According to HSE06 (partly with r2SCAN force constants) + T-matrix and Boltzmann transport, Sc on C's site in 3C-SiC in F-43m (charge +1, Sc relaxed off the site, like an interstitial beside a vacancy, no free-carrier scattering, 1e20 defects/cm³) (remark: the same calculation in r2SCAN missed its lab check on dopants that give free carriers; the defect's scattering is probably a little low; from a small supercell, whose images affect the defect strongly) has a mean phonon-defect scattering rate (2 THz) of 0.56 ns⁻¹, a mean phonon-defect scattering rate (3 THz) of 3.5 ns⁻¹, a mean phonon-defect scattering rate (4 THz) of 16 ns⁻¹, a mean phonon-defect scattering rate (6 THz) of 270 ns⁻¹, a mean phonon-defect scattering rate (8 THz) of 260 ns⁻¹ and a mean phonon-defect scattering rate (12 THz) of 210 ns⁻¹.

According to HSE06 (partly with r2SCAN force constants) + T-matrix and Boltzmann transport, the Li_i defect in monoclinic Ga2O3 (charge +1, no free-carrier scattering, 1e20 defects/cm³) (remark: the same calculation in r2SCAN missed its lab check on dopants that give free carriers; the defect's scattering is probably a little low; the longest shear waves are probably too slow) has a mean phonon-defect scattering rate (1 THz) of 0.22 ns⁻¹.